DFT results

| compound | symmetry | case | theory | remark | result |
|---|---|---|---|---|---|
| Ta at the Σ27 (115)[1-10] symmetric tilt grain boundary in fcc Cu | - | substituting for Cu, 3.01 solute atoms per nm² | PBEsol + Landauer transport | the same calculation in r2SCAN missed its lab check on pure metals' clean boundaries; may depend on the cell's size; may not be converged | ΔRA relative to the clean boundary 0.335 fΩ m²; specific resistance 0.457 fΩ m²; average electron reflection coefficient 34.1 %; ballistic Landauer conductance per unit area 0.7464 ×10¹⁵ S/m² |
| Ru(0001), with a quarter layer of O in hcp hollows (2×2) | - | Cl atom (bonded to W, and to 2 Ru of the surface) of intact adsorbed WOCl4, coverage 0.99 per nm² | r²SCAN on r²SCAN+rVV10 geometries | at best metastable, as a reacted form is lower | Bader effective charge of chlorine in the ground state -0.44 e; Bader charge of Cl with the core hole (hole charge included) -0.01 e; adsorbate's uptake of Bader electrons in response to core ionisation (overstates the charge transfer) 0.67 |
| anosovite-type Ta₃N₅ | - | scandium dopant on a tantalum site (Sc_Ta), 4c site, 6-fold coordinated by nitrogen, average site–N distance 2.08 Å | DD-RSH-CAM | - | zero-phonon line for electron capture in charge state +3 1.41 eV; relaxation energy for electron capture in charge state +3 0.79 eV; ⟨ħω⟩ (e⁻ capture, initial q = +3) 124 meV; classical barrier for nonradiative electron capture in the +3 charge state 0.12 eV |
| homogeneous gas reaction in which SiHBr₃ and SiH₄ swap ligands to yield SiH₂Br₂ and SiH₃Br | - | - | ωB97X-D3(BJ) | - | entropy of reaction at 298 K and 1 bar 20.0 J/(mol K); ZPE contribution to the enthalpy of reaction 4.0 kJ mol⁻¹ |
| bare Au(111) | - | ordered monolayer of the carboxylic acid C8H8O2 (R-COOH → RCOO* + ½ H2, R = benzyl), 3.92 molecules per nm², 2 per cell | optB88-vdW on rev-vdW-DF2 geometries | not checked against measurements; noisy by about 0.05 eV; without the herringbone reconstruction | bare-substrate work function 5.51 eV |
| amorphous phase of In-Ga-Zn-O with 1:1:4 cation stoichiometry | - | O atom (bonded to 1 In, 1 Ga and 2 Zn; 3.42 Å from the defect) at interstitial H (charge +1; as a hydroxyl; nearest metals Zn at 2.3 Å, Ga at 2.4 Å, Zn at 2.5 Å, Ga at 2.6 Å and Zn at 3.1 Å) | r2SCAN | not checked against measurements; a learned potential made the glass; includes a lasting rearrangement of the glass; without the cell's charged background, about 0.2 eV higher per unit of positive charge; with the core hole its sign may differ | initial-state ΔBE(O 1s) vs. the O mean in the defect-free film 0.26 eV; change in the atom's initial-state O 1s binding energy on introducing the defect -0.17 eV |
| InGaZnO₄ (R3m) with [Ta_In] = 4.9×10²⁰ cm⁻³ (4% of all In sites) | - | layered Ga/Zn ordering, periodically repeated neutral impurities, r2SCAN lattice of the pure host crystal, spin-orbit coupling not included | TASK on r²SCAN geometries | the same calculation in HSE06 missed its lab check; the Fermi level is uncertain | Fermi level relative to the valence band maximum 3.578 eV; increase in the optical gap ΔE_g,opt 0.915 eV |
| the reaction CHCHC* → CHC* + CH* on Ru/Si-terminated CsCl-type RuSi(110) precovered with 14.4 Si per nm² | - | 0.97 nm² cell | optB88-vdW//rev-vdW-DF2 | the same calculation in rev-vdW-DF2 missed its lab check on clean surfaces' barriers; the surface itself rearranges; an adsorbed state may be short-lived; the barrier may be far too high, as the path may not begin at the reactant's lowest pose; the products may have a lower form, or attract | transition-state energy relative to the separately adsorbed products 2.14 eV |
| isolated C adatom on the bare NiAl(110) surface | - | - | r²SCAN+rVV10 | this method missed its lab check on barriers | lowest-barrier direction's hop activation energy 1.880 eV |
| 4H-SiC | #186 | silicon-oxygen pair (Si_C–Oᵢ), 4H polytype, charge +1, spin 1/2, on the quasi-cubic site of C, about C1 symmetry, nucleus: Si with 3 C at 1.85 to 1.90 Å, 1 O at 1.96 Å and 1 Si at 2.28 Å, 2.28 Å from the atom with the most spin | PBEsol on HSE06 geometries | this charge is never the stable one | Voronoi spin population of the atom 0.161 electrons |
| theta-Al2O3 | C2/m | Mg on Al's site next to Mg on Al's site, charge +1, spin 3/2, on the Al site with 4 O at a mean 1.77 Å and the Al site with 6 O at a mean 1.93 Å, about C1 symmetry, nucleus: O with 3 Al at 1.78 to 1.96 Å, 4.84 Å from the atom with the most spin | DD-PBE0 on HSE06 geometries | - | ¹⁷O A_iso -16.2 MHz; electron–nuclear dipolar coupling constant T for ¹⁷O (A∥ = A_iso + 2T) -12.6 MHz; ¹⁷O C_Q -0.94 MHz; Voronoi spin population of the atom 0.215 electrons |
| Si₃₀B₈O₇₂ glass (a borosilicate with cation ratio B:Si = 4:15) | - | one N2 molecule, at one cell's bottleneck, in a ring of 6 Si, 2 B and 8 O atoms, centred 1.99 Å from the nearest atom of the undisturbed glass, closest contact N to O 2.64 Å | transition-state theory on r²SCAN+rVV10 | not checked against measurements; the glass is a bond-switching model; uncertain by an order of magnitude or more; a real film may be far more permeable | common logarithm of that cell's permeation coefficient in mol/(m s Pa) for a dilute gas at 200 °C -22.6; common logarithm of that cell's permeation coefficient in mol/(m s Pa) for a dilute gas at 400 °C -20.1; common logarithm of that cell's permeation coefficient in mol/(m s Pa) for a dilute gas at 900 °C -17.5 |
| surface-bound Si₂H₆ on (210)-oriented HfSi (silicon termination, axial lengths b < c < a) | - | - | detailed balance with unit sticking on r²SCAN+rVV10//rev-vdW-DF2 | the same calculation in rev-vdW-DF2 missed its lab check on binding energies; an adsorbate has partly split | log10 k_des (s⁻¹) at 200 °C -4.8; log10 k_des (s⁻¹) at 300 °C -0.9; log10 k_des (s⁻¹) at 400 °C 1.8 |
| C | Fd-3m | Fe on C's site, in its lowest form at each charge | HSE06 | - | thermodynamic transition level ε(0/-1) relative to the valence band maximum at a hydrostatic volumetric strain of -1.5% 4.030 eV; thermodynamic transition level ε(0/-1) relative to the valence band maximum at a hydrostatic volumetric strain of +1.5% 3.956 eV; defect level (0/-1) above E_v with -2% biaxial strain in the (001) plane, in the energetically preferred orientation 3.815 eV; defect level (0/-1) above E_v with +2% biaxial strain in the (001) plane, in the energetically preferred orientation 3.518 eV; (0/-1) charge transition level above the VBM at -1% strain under uniaxial stress along [110], most favorable defect orientation 3.922 eV |
| amorphous gallium zinc oxide with an atomic Ga:Zn ratio of 2:1 | - | Ga atom (neighbours O at 1.80, 1.87 and 1.90 Å; H at 1.60 Å; nearest metal Ga at 2.83 Å; 1.6 Å from the defect) at an O vacancy holding one H (charge +1; as H on metal; the missing O was bonded to 2 Ga and 2 Zn; nearest metals Ga at 1.7 Å, Ga at 2.2 Å, Zn at 2.5 Å, Zn at 2.5 Å and Zn at 2.9 Å) | r2SCAN | not checked against measurements; a learned potential made the glass; without the cell's charged background, about 0.2 eV higher per unit of positive charge; with the core hole its sign may differ | initial-state ΔBE(Ga 1s) vs. the Ga mean in the defect-free film 0.33 eV; change in the atom's initial-state Ga 1s binding energy on introducing the defect 0.43 eV |
| Ru(0001)/w-AlN(0001)/Ru(0001) junction in short circuit | - | 8 cation planes thick, hcp Ru strained to fit the film, abrupt single-domain model, with 1/3 N added for each outermost cation at its top interface, polarized away from the top interface, planes counted from the interface that the polarization points away from | r²SCAN+rVV10 | not checked against measurements | layer-projected DOS at the Fermi energy, cation layer 1 0.0081 per eV per cation; layer-projected DOS at the Fermi energy, cation layer 2 0.00058 per eV per cation; layer-projected DOS at the Fermi energy, cation layer 3 6.3e-05 per eV per cation; layer-projected DOS at the Fermi energy, cation layer 4 1.2e-05 per eV per cation; layer-projected DOS at the Fermi energy, cation layer 5 3.6e-05 per eV per cation; layer-projected DOS at the Fermi energy, cation layer 6 0.00033 per eV per cation |
| I transfer from adsorbed SiI₂OCH(CH₃)₂ to the Si/Ti-terminated C54-TiSi₂(131) surface (unit cell with a < b < c) to give SiIOCH(CH₃)₂* and I* | - | - | RPBE//rev-vdW-DF2 | not checked against measurements | Δ_rE for separately adsorbed species -1.18 eV |
| hydroxylated m-HfO₂(1̄11) surface with terminal OH, bridging OH and H₂O coverages of 2.3, 2.3 and 2.3 nm⁻² | - | surface O atom (bonded to Hf, and to Si of the adsorbate; accepting an H bond from O; 0.3 Å below the adsorbate-free surface's top heavy atom) beside the adsorbed product of the step O-H* + SiH2(NEt2)2 → O-SiH2(NEt2)* + HNEt2, at a coverage of 0.76/nm² | r²SCAN on r²SCAN+rVV10 geometries | the product may have lower forms | Bader effective charge of oxygen in the ground state -1.51 e; Bader charge of O with the core hole (hole charge included) -0.88 e |
| fcc Rh Σ11 (113)[11̄0] symmetric tilt grain boundary containing Nb solute | - | solute coverage of one atom per 0.84 nm² | PBEsol | only its sign in r2SCAN was checked against measurements | Rice-Wang change in work of separation per solute atom, solute at its most stable site on either fracture surface (negative if embrittling) -0.03 eV |
| the gas-phase ligand exchange MoOF4 + SiH2I2 → MoOF3I + SiH2FI | - | - | ωB97M-V//ωB97X-D3(BJ) | - | Eckart transmission coefficient for the highest-energy transition state at 100 °C 1; Eckart transmission coefficient for the highest-energy transition state at 200 °C 1; Eckart transmission coefficient for the highest-energy transition state at 300 °C 1; Eckart transmission coefficient for the highest-energy transition state at 400 °C 1 |
| surface reaction Si₃H₈(a) → SiH₃SiH₂(a) + SiH₃(a) on Si-terminated NbSi₂(101̄2) with Cl preadsorbed at 9.1 atoms nm⁻² | - | A = 1.53 nm² | harmonic transition-state theory on r²SCAN+rVV10//rev-vdW-DF2 | the same calculation in rev-vdW-DF2 missed its lab check on clean surfaces' barriers; the layer has a lower arrangement that the search missed; the surface itself rearranges; the layer rearranges into a higher form than its reference, and a lower one may exist; the search may have missed a lower arrangement of the layer; may include a further rebuilding of the surface; getting through the layer probably has a higher barrier; only an estimate, as no saddle converged | log10 of the unblocked reaction probability per gas-surface encounter at 300 °C (no blocking by the layer) -17.5 |
| amorphous indium gallium oxide with an atomic In:Ga ratio of 1:2 | - | O atom (neighbours Ga at 1.82 Å (which has 4 O), Ga at 1.87 Å (4 O), In at 2.15 Å (5 O); 2.58 Å from the defect) at an O vacancy holding one H (charge +1; as H on metal; the missing O was bonded to 2 In and 2 Ga; nearest metals Ga at 1.9 Å, In at 2.1 Å, In at 2.3 Å, Ga at 2.5 Å and Ga at 3.7 Å) | LAK ΔSCF on r²SCAN geometries | not checked against measurements; a learned potential made the glass; the structure isn't a minimum in HSE06; without the cell's charged background, about 0.2 eV higher per unit of positive charge | XPS chemical shift ΔE_b of the O 1s level relative to its mean in the defect-free film 0.99 eV |
| amorphous In-Ga-Zn oxide (In:Ga:Zn = 1:1:2) | - | O atom (neighbours Ga at 1.86 Å (which has 4 O), Zn at 1.97 Å (4 O), Zn at 2.10 Å (4 O), In at 2.39 Å (6 O)), defect-free, quenched sample 7, 1 eV broadening, energy scale calibrated to ZnO's measured peak | r²SCAN with a full core hole | not checked against measurements; a learned potential made the glass | O K-edge XANES peak height (absolute cross section, peak 1 of 2) 1.59 Mb; O K-edge absorption cross section at the 2nd of 2 peaks 0.44 Mb |
| 3C-GaP | - | tin dopant on a phosphorus site (Sn_P), charge +1, spin 1, about C3v symmetry, nucleus: P with 4 Ga at 2.35 to 2.36 Å, 7.72 Å from the atom with the most spin, mean of 6 alike | HSE06 | the ground state is unsure; the isotropic part lacks core polarization | isotropic component of the phosphorus-31 hyperfine tensor 6.54 MHz; anisotropic part of the ³¹P hyperfine tensor, (A∥ − a_iso)/2 4.53 MHz |
| the reaction SiI2OCH(CH3)2* → CH3CH(CH3)O* + SiI2* on Si/Ti-terminated Ti5Si3(0001) | - | - | harmonic transition-state theory on RPBE//rev-vdW-DF2 | the program warned about an electronic state; the saddle has no imaginary mode on a rigid slab | log10 of the forward rate coefficient in s⁻¹ at 200 °C 3.7; log10 of the forward rate coefficient in s⁻¹ at 300 °C 5.3; log10 of the forward rate coefficient in s⁻¹ at 400 °C 6.5; log10 k_b (s⁻¹ per site, unit coverages) at 300 °C -2.8 |
| bilayer of MoSiGeN4 (N-Si-N-Mo-N-Ge-N from the bottom) on WSi2N4 sliding from AbBcBbA BaAcAaB to AbBcBbA CbBaBbC stacking | - | sites labeled bottom to top, uppercase for anions and lowercase for cations, strained to the same lattice parameter | rev-vdW-DF2 | not checked against measurements | a-axis lattice constant 2.931 Å; change in the electrostatic potential discontinuity, top-side minus bottom-side vacuum -1.5 mV; switchable 2D polarization (half the absolute change in out-of-plane dipole moment per unit area) 0.007 pC/m; peak interlayer shear stress (out of AbBcBbA BaAcAaB stacking) 1198 MPa |
| amorphous indium zinc oxide with an atomic In:Zn ratio of 5:1 | - | In atom (bonded to 5 O; 3.76 Å from the defect) at interstitial H (charge -1; as a hydroxyl; nearest metals Zn at 2.5 Å, In at 2.6 Å, In at 2.6 Å, In at 2.7 Å and In at 3.1 Å) | LAK on r²SCAN geometries | such values missed their lab check, which had only other elements; a learned potential made the glass; it may ionize in a larger cell; metals trap two of the electrons, and in HSE06 such forms are almost never as stable as charge +1; includes a lasting rearrangement of the glass | ¹¹⁵In NQCC (C_Q) 217 MHz |
| Sc substituting for one Si atom at a depth of 0.6 Å in Co/Si-terminated CoSi(100) | - | - | rev-vdW-DF2 | this method missed its lab check on pure metals; the clean slab may be magnetic | energy to replace one silicon atom with scandium using the elemental solids as reservoirs -0.10 eV |
| dissociation step cyclo[C(CH₂CH₃)(SiI₂)CHCHCHCH]_ads → CpEt_ads + SiI₂_ads on the CoSi₂(110) slab with Co and Si in its terminating layer | - | - | harmonic transition-state theory on optB88-vdW//rev-vdW-DF2 | the same calculation in rev-vdW-DF2 missed its lab check on barriers | log10 of the forward rate coefficient in s⁻¹ at 200 °C 8.3; log10 of the forward rate coefficient in s⁻¹ at 300 °C 9.5; log10 of the forward rate coefficient in s⁻¹ at 400 °C 10.3 |
| AlN | F-43m | Bi on N's site at the intrinsic stacking fault on (111), charge 0, relative to its site in the bulk | HSE06 on r²SCAN geometries (VASP) | not checked against measurements | E_site (hexagonal stacking, 0.3 Å from the fault midplane toward the anion face) 0.359 eV; E_seg (hexagonal stacking, 2.2 Å from the fault midplane toward the cation face) 0.081 eV; site energy ΔE in a cubic stacking environment, 4.7 Å from the centre of the planar defect towards the cation-terminated face -0.165 eV |
| interstitial Ni in amorphous Al₂SiO₅ | - | charge state q = +2, electron chemical potential at midgap, average over the cells' most stable sites | HSE06 on r²SCAN geometries | not checked against measurements; a learned potential made the glass | solution energy relative to an isolated Ni atom -2.85 eV |
| Pd₂Al₃ | #164 | free-standing [21̄1̄0] nanowire (d = 0.49 nm), longitudinal transport at 300 K, one 5-atom Al₃Pd₂ unit per period | PBEsol + non-self-consistent spin-orbit coupling on rescaled r²SCAN geometries | not checked against measurements; partly reconstructed from the ideal cut | G_ball 3.00 G₀; Sharvin conductance per unit cross section G_Sh/A 1.24 ×10¹⁵ S/m²; per-area ballistic conductance ratio (G/A)/(G/A)_bulk 2.23; (σ/τ)/(σ/τ)_bulk at equal constant τ 2.45 |